Calculated properties

r2SCAN predicts that ordered W0.5Mo1.5N3 (#8) has an E_f of -0.56 eV atom⁻¹. AFQMC on cohesion (against r2SCAN) gives ordered Mg0.25Zn0.75O (#121) a ΔE_coh (AFQMC − DFT) of -0.03 eV atom⁻¹. r2SCAN predicts that B3 silver bromide has an e33,max of 0.37 C m⁻², a maximum piezoelectric voltage constant g33 of 551.2 mV m/N, a hydrostatic piezoelectric coefficient dh of 0.0 pC/N, a maximum electromechanical coupling coefficient k_t² of 6.0 %, a largest squared coupling factor of the thickness-shear mode of 30.3 % and a maximum e31,f of 0.47 C m⁻². r2SCAN+U gives Al3CrO6 (#148) a maximum atomic magnetic moment μ_max of 2.40 μB, a saturation magnetisation μ_0M_s of 0.00 T and a FM stabilisation energy against the most favourable competing order of -97 meV per magnetic atom. r2SCAN+U predicts that TiVO4 (#12) has a B0 of 192 GPa. r2SCAN gives Sr2AlS3 (P2/c) an E_f of -1.72 eV atom⁻¹. r2SCAN+U predicts that Mn3FeRuW3O16 (#5) (remark: the magnetic order is undecided) has a total magnetic moment per atom of 0.71 μ_B/atom. r2SCAN gives a (11-26)-oriented Hf3O surface (#167) a work function of 3.44 eV. r2SCAN+rVV10 predicts that ZnFe2Te4 (#82) has a modulus of rigidity (G) of 14 GPa and a modulus of elasticity of 37 GPa. r2SCAN gives GeIrO4 (#65) an E_f of -1.38 eV atom⁻¹. PBEsol predicts that Ta2AsTe2 (#166) has an E_f of -0.29 eV atom⁻¹. HSE06 predicts that Hf3Ni3As4 (#220) has a calculated minimum vertical gap between the valence and conduction bands of 1.41 eV and a calculated Eg (with SOC) of 1.21 eV.